Formula	Space group	Case	Method	Result
luzonite Ga3AlAs4	P-43m	Ti on Ga's site, an ordered alloy	r2SCAN	titanium Bader net charge at a total defect charge of +1 1.57 e; titanium Bader net charge at a total defect charge of 0 1.47 e; titanium Bader net charge at a total defect charge of -1 1.28 e
silicon carbodiimide nitride	Aea2	substitutional Ti impurity at the C site	r2SCAN	titanium Bader net charge at a total defect charge of -4 1.94 e
zinc-blende cadmium(II) telluride	-	interstitial Ti atom	r2SCAN+rVV10	titanium Bader net charge at a total defect charge of +3 1.41 e; titanium Bader net charge at a total defect charge of +2 1.26 e; titanium Bader net charge at a total defect charge of +1 1.00 e